Computed values

Q: What does DFT (PBEsol) give for a neutral Ti interstitial in TiP2S6 [Fdd2] (36-atom cell)?
A: The maximum host-atom displacement Δr_max is 0.576 angstrom.